Crystal  Space group  System  Method  Result
3R-CuInO$_{2}$  -  In-site Hg, 1 in 7  GGA-PBEsol  max. atomic spin moment m$_{s}$ 0.100 μ_B
MoAg  P2$_{1}$/m  (010)-oriented surface, 12.3 Å film  GGA-PBEsol  surface energy 2.06 J/m2